PET-OMAD-S (machine-learned potential) run on O5TaV (C2/c) finished: minimum optical phonon frequency ω_min at the Γ point (imaginary modes negative) = 40.13 cm^-1
HSE06 hybrid DFT run on Ga3TiV2 (Cmmm) finished: minimum optical phonon frequency ω_min at the Γ point (imaginary modes negative) = 178.3 cm^-1
PET-OMat-S (machine-learned potential) run on AsMg4P2Rb (P4/mmm) finished: minimum optical phonon frequency ω_min at the Γ point (imaginary modes negative) = 32.89 cm^-1, lattice thermal conductivity at 300 K, averaged over x, y and z = 2.275 W/(m·K), lattice thermal conductivity κ⊥ (normal to c) at 300 K = 3.157 W/(m·K), κL,c(300 K) = 0.510 W/(m·K), directionally averaged lattice thermal conductivity at 300 K without isotope scattering = 2.323 W/(m·K)
r²SCAN+rVV10 run on PbFe2I6 (C2/m), on the lattice of PbMn2I6 finished: minimum optical phonon frequency ω_min at the Γ point (imaginary modes negative) = 26.17 cm^-1
HSE06 hybrid DFT run on C4SiTiV2 (P3m1) finished: minimum optical phonon frequency ω_min at the Γ point (imaginary modes negative) = 108.7 cm^-1
DFT (PBEsol) run on GaLuOY2 (P4/mmm), at 15 GPa finished: minimum optical phonon frequency ω_min at the Γ point (imaginary modes negative) = 116.6 cm^-1
SevenNet-l3i5 (machine-learned potential) run on monoclinic BaBiO3 (C2/m), -1% biaxial strain in the (001) plane finished: minimum optical phonon frequency ω_min at the Γ point (imaginary modes negative) = 55.56 cm^-1
r2SCAN meta-GGA run on BaPt3 (R-3m), -1.5% uniaxial strain along [11-20] finished: minimum optical phonon frequency ω_min at the Γ point (imaginary modes negative) = 29.39 cm^-1